Simulation summary

Task: estimate the r2SCAN result for hexagonal Ta16SnC8As7 [P-6m2, #187].
Answer: shear modulus μ 130 GPa and elastic modulus 327 GPa

Task: estimate the r²SCAN+D4 result for trigonal GeSiTe3 [P-31m, #162].
Answer: shear modulus μ 13 GPa and elastic modulus 33 GPa

Task: estimate the r²SCAN+rVV10 result for orthorhombic YCrO3.
Answer: shear modulus μ 107 GPa and elastic modulus 275 GPa

Q: What does r2SCAN give for Pd8Au2Tl [C2/m]?
A: The shear modulus μ is 44 GPa and the elastic modulus is 122 GPa.

Task: estimate the r2SCAN result for orthorhombic Mn2Fe3Ga3 [Cmmm, #65].
Answer: shear modulus μ 63 GPa and elastic modulus 163 GPa

Task: estimate the r2SCAN result for monoclinic NaBaBO3 [C2/m, #12].
Answer: shear modulus μ 30 GPa and elastic modulus 78 GPa

Task: estimate the r2SCAN result for Mn4Fe3Al2 [P-1].
Answer: shear modulus μ 61 GPa and elastic modulus 153 GPa

Q: What does r²SCAN+rVV10 give for CaLa2Se4 [I-42d]?
A: The shear modulus μ is 33 GPa and the elastic modulus is 85 GPa.

Q: What does r²SCAN+rVV10 give for Sc6Cu2Al [Immm]?
A: The shear modulus μ is 36 GPa and the elastic modulus is 94 GPa.

Q: What does r2SCAN give for calcite-type GaBO3?
A: The shear modulus μ is 117 GPa and the elastic modulus is 297 GPa.

Task: estimate the r²SCAN+rVV10 result for orthorhombic Ag3PTe4 [Pmn2_1, #31].
Answer: shear modulus μ 12 GPa and elastic modulus 33 GPa

Task: estimate the r²SCAN+rVV10 result for tetragonal Sm2Pd2Cd [P4/mbm, #127].
Answer: shear modulus μ 31 GPa and elastic modulus 83 GPa

Q: What does r²SCAN+rVV10 give for cubic MnNi7 [Fm-3m, #225]?
A: The shear modulus μ is 108 GPa and the elastic modulus is 277 GPa.

Task: estimate the r²SCAN+U result for triclinic RaSr3Ca4Co4(PO4)8 [P1, #1].
Answer: shear modulus μ 36 GPa and elastic modulus 95 GPa

Q: What does r²SCAN+rVV10 give for monoclinic Na3Fe5O9 [C2/c, #15]?
A: The shear modulus μ is 37 GPa and the elastic modulus is 97 GPa.

Q: What does r2SCAN give for orthorhombic ZrNb2SiC [Cmcm, #63]?
A: The shear modulus μ is 118 GPa and the elastic modulus is 297 GPa.